{"compound": "alpha-WSnO4", "method": "DFT-r2SCAN", "elongation of the equilibrium crystal shape": 1.16, "flatness of the crystal's equilibrium form": 1.05, "Wulff area fraction of the main facet family [%]": 46, "weighted surface energy of the Wulff shape [J/m^2]": 0.38, "5 nm particle formation energy [eV per atom]": -1.980, "equilibrium morphology sphericity": 0.91}
{"compound": "monoclinic VInO2", "space_group": "#12", "method": "DFT-r2SCAN", "elongation of the equilibrium crystal shape": 1.13, "flatness of the crystal's equilibrium form": 1.53, "Wulff area fraction of the main facet family [%]": 27, "weighted surface energy of the Wulff shape [J/m^2]": 0.66, "5 nm particle formation energy [eV per atom]": -1.923, "equilibrium morphology sphericity": 0.89}
{"compound": "orthorhombic ZnCd3Ti4B7", "space_group": "#63", "method": "DFT-r2SCAN", "elongation of the equilibrium crystal shape": 1.04, "flatness of the crystal's equilibrium form": 2.94, "Wulff area fraction of the main facet family [%]": 58, "weighted surface energy of the Wulff shape [J/m^2]": 1.32, "5 nm particle formation energy [eV per atom]": -0.616, "equilibrium morphology sphericity": 0.75}
{"compound": "triclinic Bi2Sb3As3O12", "space_group": "#2", "method": "DFT-r2SCAN", "elongation of the equilibrium crystal shape": 1.22, "flatness of the crystal's equilibrium form": 7.96, "Wulff area fraction of the main facet family [%]": 82}
{"compound": "tetragonal AlCd2AgO4", "space_group": "#121", "method": "DFT-r2SCAN", "elongation of the equilibrium crystal shape": 1.08, "flatness of the crystal's equilibrium form": 1, "Wulff area fraction of the main facet family [%]": 51, "weighted surface energy of the Wulff shape [J/m^2]": 1.01, "5 nm particle formation energy [eV per atom]": -1.517, "equilibrium morphology sphericity": 0.93}
{"compound": "orthorhombic V2SrO6", "space_group": "#62", "method": "DFT-r2SCAN", "elongation of the equilibrium crystal shape": 1.09, "flatness of the crystal's equilibrium form": 1.01, "Wulff area fraction of the main facet family [%]": 28, "weighted surface energy of the Wulff shape [J/m^2]": 0.60, "5 nm particle formation energy [eV per atom]": -2.759, "equilibrium morphology sphericity": 0.91}
{"compound": "Ni2Pt3", "space_group": "P-1", "method": "DFT-r2SCAN", "elongation of the equilibrium crystal shape": 1.02, "flatness of the crystal's equilibrium form": 1.01, "weighted surface energy of the Wulff shape [J/m^2]": 1.81, "5 nm particle formation energy [eV per atom]": 0.117, "equilibrium morphology sphericity": 0.91}
{"compound": "orthorhombic SnGaZnSb3", "space_group": "#44", "method": "r2SCAN+rVV10", "elongation of the equilibrium crystal shape": 1.03, "flatness of the crystal's equilibrium form": 1.01, "Wulff area fraction of the main facet family [%]": 25, "weighted surface energy of the Wulff shape [J/m^2]": 0.65, "5 nm particle formation energy [eV per atom]": 0.060, "equilibrium morphology sphericity": 0.97}